Calculated properties

Fe4SrBaP3Br3 (Amm2); PET-OMat-S (machine-learned potential); arithmetic mean of the Voigt and Reuss shear moduli: 16.09 GPa; E_Hill: 41.80 GPa; highest zone-center phonon frequency of the computed cell: 375.5 cm⁻¹; ΔH_mix relative to Ba2Fe4P3Br3 (Amm2) and Sr2Fe4P3Br3 (Amm2): -10.35 meV per atom; Voigt-Reuss-Hill Poisson ratio ν_VRH: 0.299; polycrystalline longitudinal sound velocity: 3.444 km s⁻¹
SnPb4Se4Te(11-20) surface (R3m), d_slab = 6.5 Å; WC; ionization potential (IP): 4.47 eV